## MgY2ScN (P4/mmm)
HSE results
remark: doubtful: it includes the strain energy of another functional's geometry
E_form: -0.8 eV atom⁻¹

## KNa2CdH5 (Immm), lattice fixed to that of KNa2MgH5
r²SCAN results
ε(0): 13

## BeZnSeTe (R3m), uniaxially strained by +1.5% along [1-100]
GGA-PBEsol results
calculated smallest valence-to-conduction band gap at the same k-point: 1.328 eV

## CaCu5-type SrPt5
HSEsol results
remark: without LO-TO splitting
highest optical phonon frequency at Γ: 222 1/cm

## LiZn2ScO4 (I-42m)
r²SCAN results
electron effective mass: 0.41 mₑ

## MgTaIr2 (Fm-3m)
LDA results
calculated E_g: 0.0 eV

## In5NP4 (Imm2)
GGA-PBEsol results
remark: without LO-TO splitting
highest optical phonon frequency at Γ: 496 1/cm

## NaCaLuH6 (P-6), -1.5% (0001) biaxial strain
r²SCAN results
min. optical phonon freq. at Γ (imag. as negative): 49.33 1/cm
average ε_∞: 4.242
n_∞ (orientational average): 2.060
n_e − n_o: 0.038